Calculated properties

Crystal  Space group  Case  Theory  Result
Fe3Cu  No. 139  -  DFT (r2SCAN)  ρ_calc 8.065 g cm⁻³; mean distance to the closest neighbouring atom 2.527 Å; lattice parameter along the a axis 3.574 Å; length of lattice vector c 7.448 Å; mean distance between the iron site and the 12 closest atoms 2.563 Å
AlInGaBAs4  No. 6  under 3 GPa  DFT (PBEsol)  V/N 20.7 Å^3/atom
Fr2RhF5  No. 123  -  DFT (PBEsol)  D(E) averaged from about 0.4 eV below to about 0.4 eV above EF 0.679 states/eV per atom; spin polarisation near the Fermi level -4.92 %; maximum local spin moment 0.109 μB
MgCN2  No. 166  -  vdW-DF3-opt1  calculated energy gap 3.64 eV